When SrAgP [P-62m] is calculated with r²SCAN, the heat of formation is -0.82 eV atom⁻¹.